Calculated properties

Crystal	Symmetry	Functional	Remark	Result	experimental value
rhombohedral K3RbCdAs2	R3m	r²SCAN+D3(BJ)-ATM	doubtful	mean high-frequency relative permittivity 4.770; static refractive index n(0) averaged over directions 2.184	-
BaBeAsH	P3m1	PBEsol	-	mean high-frequency relative permittivity 9.761; static refractive index n(0) averaged over directions 3.124	-
trigonal Na2TiF6	P-31m	AM05	-	mean high-frequency relative permittivity 2.242; static refractive index n(0) averaged over directions 1.497; extraordinary minus ordinary refractive index 0.014	Na2TiF6 (hexagonal, P321): refractive index 1.419 (at 589 nm, in the basal plane)
monoclinic MgCd2SbClI2	Pm	r2SCAN	doubtful	mean high-frequency relative permittivity 4.755; static refractive index n(0) averaged over directions 2.181	-